{"formula": "fourth intermediate in the aqueous cleavage of the Si-N bond of Si(NH2)3-NHSiH3 (a cluster model of silicon nitride) by H3PO4 with H3O⁺", "case": "3 further explicit waters, etchant at 1 mol/L, its parts already together, associative path; at this point: adduct", "xc": "B3LYP-D4/C-PCM", "Si-N distance (bond to the leaving group) [Å]": 1.822}